First-principles data

crystal, symmetry, method, result
Ag3NiNbO5, C2/m, r2SCAN+U, density 7.38 g/cm³; energy above the lowest-energy combination of other phases 114 meV atom⁻¹
Na2AuInAs2, P21/m, r2SCAN+rVV10, heat of formation -0.41 eV atom⁻¹
Rb4Ho4TcGe, P21/m, r2SCAN, heat of formation -0.21 eV atom⁻¹
L10 NiPt (001) surface, P4/mmm, r2SCAN, work function 4.24 eV
Y3MgSn2, Cmcm, r2SCAN, density 5.26 g/cm³; energy above the lowest-energy combination of other phases 75 meV atom⁻¹; cohesive energy per atom 4.11 eV atom⁻¹; N(EF) 0.39 per eV per atom
tetradymite (Bi2Te2S), R-3m, G0W0 from HSE06 with spin-orbit coupling, signed inversion gap at the G0W0 level (negative when bands are inverted) -0.17 eV; energy margin of the class assignment at the G0W0 level 0.17 eV; lasting inversion energy from one-shot GW -0.17 eV
SrMnGa2O6, P42/mmc, r2SCAN+U, net spin moment 0.00 μ_B/atom
Mn3FeIr2, Amm2, r2SCAN, E(lowest collinear) − E(spin spiral) 0.0 meV per magnetic atom; spin-spiral twist rate q 0 ° per nm; deviation from collinearity of the nearest mutually rotated spins in the spin spiral 0.00 °